Computed values

At the r2SCAN level, CaMn2P2 (P-3m1) (+1.5% uniaxial strain along [0001], other dimensions held) shows a mean distance to the nearest neighbour of 2.476 Å, a shortest distance from Mn to its first shell of neighbours of 2.360 Å and a longest distance from Mn to its first shell of neighbours of 2.362 Å. According to r2SCAN, Al2In2PAs3 (P-4m2) (cell parameters taken from In2Al2PSb3) has a mean distance to the nearest neighbour of 2.659 Å and a mean distance from the As site to its 4 nearest neighbours of 2.682 Å. At the r2SCAN level, 2H-silicon carbide ([11-20], [1-100] shear strain component = +2.4%) shows a mean distance to the nearest neighbour of 1.875 Å, a shortest distance from Si to its first shell of neighbours of 1.875 Å and a longest distance from Si to its first shell of neighbours of 1.897 Å. According to r2SCAN, Sb3Se2 (R-3m) (-3.6% (0001) biaxial strain, out-of-plane dimension fixed) has a mean distance to the nearest neighbour of 2.833 Å, a shortest distance from Se to its first shell of neighbours of 2.835 Å and a longest distance from Se to its first shell of neighbours of 3.291 Å. According to PBEsol, GaAlIn2S6 (P1) (cell parameters taken from In2AlGaSe6) has a mean distance to the nearest neighbour of 2.301 Å and a mean distance from the S site to its first shell of neighbours of 2.413 Å. At the HSE06 level, TiSiC2 (P3m1) (-3% [0001] uniaxial strain, lateral dimensions fixed) shows a mean distance to the nearest neighbour of 1.895 Å, a shortest distance from Ti to its first shell of neighbours of 1.943 Å and a longest distance from Ti to its first shell of neighbours of 2.081 Å. At the r2SCAN level, SnNi3 (P63/mmc) (+2.4% [1-100] uniaxial strain, lateral dimensions fixed) shows a mean distance to the nearest neighbour of 2.546 Å, a shortest distance from Sn to its first shell of neighbours of 2.624 Å and a longest distance from Sn to its first shell of neighbours of 2.673 Å. At the PBEsol level, barium monosilicide (BaSi) (Imma) (cell parameters taken from BaAl) shows a mean distance to the nearest neighbour of 3.016 Å and a mean distance from the Si site to its 2 nearest neighbours of 2.467 Å. According to HSE06, Sn3Si2Ge (Imm2) (-1.5% biaxial strain in the (001) plane, other dimensions held) has a mean distance to the nearest neighbour of 2.487 Å, a shortest distance from Si to its first shell of neighbours of 2.385 Å and a longest distance from Si to its first shell of neighbours of 2.582 Å. According to r2SCAN, RbO2Cl (Cmcm) (+5.4% shear strain between [001] and [100]) has a mean distance to the nearest neighbour of 1.911 Å, a shortest distance from Cl to its first shell of neighbours of 1.573 Å and a longest distance from Cl to its first shell of neighbours of 1.573 Å. According to HSE06, BaScAgSe3 (Cmcm) (on the lattice of BaYAgSe3) has a mean distance to the nearest neighbour of 2.759 Å and a mean distance from the Sc site to its 6 nearest neighbours of 2.856 Å. At the r2SCAN level, Al2AsSb (R3m) (+1% uniaxial strain along [11-20], other dimensions held) shows a mean distance to the nearest neighbour of 2.523 Å, a shortest distance from As to its first shell of neighbours of 2.469 Å and a longest distance from As to its first shell of neighbours of 2.546 Å. According to r2SCAN, SrMgAg (P4/nmm) (on the lattice of SrMgZn) has a mean distance to the nearest neighbour of 3.041 Å and a mean distance from the Ag site to its 4 nearest neighbours of 2.856 Å. At the r2SCAN level, quaternary Heusler SnNiCoMn (F-43m) (+1% (001) biaxial strain, out-of-plane dimension fixed) shows a mean distance to the nearest neighbour of 2.632 Å, a shortest distance from Mn to its first shell of neighbours of 2.632 Å and a longest distance from Mn to its first shell of neighbours of 2.632 Å. According to r2SCAN, SnPd2AgAu2 (P-4m2) (cell parameters taken from Au2AgIn2Sn) has a mean distance to the nearest neighbour of 2.823 Å and a mean distance from the Pd site to its 10 nearest neighbours of 3.087 Å. At the HSE06 level, cesium tellurate (Cs2TeO4) (I4/mmm) (cell parameters taken from Rb2TeO4) shows a mean distance to the nearest neighbour of 2.171 Å and a mean distance from the Cs site to its 9 nearest neighbours of 2.978 Å.